Q: What does PBE+SOC give for a thin film exposing the (0001) face of lanthanum metal (≈9 Å thick, La → Y substitution at the outermost La sites)?
A: The near-Fermi-level density of states (DOS, window half-width ≈ 0.2 eV) is 2.491 states/eV per atom.